DFT (r2SCAN) predicts that Mn (Im-3m) has a real part of the dielectric function at 633 nm of 3.5 and an ε2 at 633 nm of 8.0.
hybrid DFT (HSE06) gives AgCuF4 (C2/c) a calculated minimum direct band gap of 1.28 eV and a calculated band gap with SOC of 1.17 eV.
DFT (r2SCAN) predicts that Y2PtSe (Cmcm, #63) has a NN Y–Pt separation of 2.90 angstrom and a NN Y–Se separation of 2.91 angstrom.
r²SCAN+U gives MgNiVO(PO4)2 (Pnma, #62) a ⟨q_Bader⟩(Mg) of 1.80 e, a ⟨q_Bader⟩(Ni) of 1.43 e, a ⟨q_Bader⟩(V) of 2.24 e, a ⟨q_Bader⟩(P) of 3.89 e and a ⟨q_Bader⟩(O) of -1.47 e.
DFT (r2SCAN) predicts that CrNiIr2 (Pmmm, #47) (remark: metallic, and in good metals electrons carry most of the heat) has a bulk modulus divided by modulus of rigidity of 1.70, a longitudinal sound velocity of 5.33 km/s, a transverse wave speed cT of 3.06 km/s, a mean sound velocity vm of 3.40 km/s, a θD of 432 K and a minimum lattice thermal conductivity of 1.2 W m-1 K-1.
DFT (r2SCAN) gives T-gadolinium orthotantalate a magnitude of the Ta quadrupole coupling constant of 1537 MHz, a highest zero-field quadrupole resonance frequency of the Ta nuclei of 329 MHz, a principal component of the electric field gradient at the oxygen site of 1.43 ×10²¹ V/m², an oxygen electric field gradient (EFG) asymmetry parameter of 0.20, a magnitude of the O quadrupole coupling constant of 0.885 MHz and a highest zero-field quadrupole resonance frequency of the O nuclei of 0.263 MHz.
DFT (r2SCAN) predicts that Rh2AuAl8 (C2/m, #12) has a density of electronic states at εF of 0.18 per eV per atom.
DFT (r2SCAN) gives La2Ni4Ge3Si (P-4m2, #115) a rigidity modulus of 54.9 GPa, an elastic modulus (E) of 143 GPa, a Poisson's ratio σ of 0.31, a D_calc of 7.49 g/cm³, a bulk modulus −V(∂P/∂V) of 123 GPa and an elastic anisotropy (universal index) of 0.55.
DFT (r2SCAN) gives CsRb2NpF8 (I-4m2) an absolute value of the spin moment μS at the Np site (SOC included) of 1.68 μB and a total spin mag. moment incl. SO coupling of 1.88 μB per formula unit.
hybrid DFT (HSE06) gives K2CrI4 (I4/mmm, #139) a calculated band gap in one spin channel of 4.48 eV.
DFT (r2SCAN) predicts that Ta2NiB2 (Immm, #71) has a single-crystal elastic constant C11 of 513 GPa, a single-crystal elastic constant C12 of 165 GPa, a single-crystal elastic constant C13 of 194 GPa, a single-crystal elastic constant C22 of 532 GPa, a single-crystal elastic constant C23 of 148 GPa and a single-crystal elastic constant C33 of 542 GPa.
DFT (r2SCAN) predicts that LaRhO3 (lanthanum rhodium oxide) (Cmcm, #63) has an E(VB) − E(VB−1) of 0.52 eV.
DFT (r2SCAN) predicts that CsRu2As2 (I4/mmm) has a single-crystal elastic constant C11 of 70.0 GPa, a single-crystal elastic constant C12 of 29.7 GPa, a single-crystal elastic constant C13 of 34.9 GPa, a single-crystal elastic constant C33 of 53.1 GPa, a single-crystal elastic constant C44 of 23.7 GPa and a single-crystal elastic constant C66 of 52.7 GPa.
r²SCAN+rVV10 predicts that Rb3ScCr2Se6 (C2/m, #12) has a mean Cr spin magnetic moment including the spin polarization it induces of 3 μB.
DFT (r2SCAN) gives AgAu2Sn6 (C2/m, #12) an interband part of Im ε(ω) at a photon energy of 0.5 eV of 83, an interband part of Im ε(ω) at a photon energy of 0.75 eV of 68, an interband part of Im ε(ω) at a photon energy of 1 eV of 70, an interband part of Im ε(ω) at a photon energy of 1.25 eV of 50, an interband part of Im ε(ω) at a photon energy of 1.5 eV of 45 and an interband part of Im ε(ω) at a photon energy of 2 eV of 34.
DFT (r2SCAN) gives V3Ni4Pt4 (Immm, #71) a ⟨q_Bader⟩(V) of 1.22 e, a ⟨q_Bader⟩(Ni) of 0.01 e and a ⟨q_Bader⟩(Pt) of -0.92 e.